First-principles data

Q: What does r2SCAN give for Ti2TaPt [Ama2]?
A: The bulk modulus is 194 GPa.

Task: estimate the r2SCAN result for MgMnRh4Ga2 [P4/mmm].
Answer: bulk modulus 186 GPa

Q: What does r2SCAN give for ZnV3C [Cmcm, orthorhombic]?
A: The bulk modulus is 180 GPa.

Q: What does r2SCAN give for Ta2HfSi [Cmcm, orthorhombic]?
A: The bulk modulus is 184 GPa.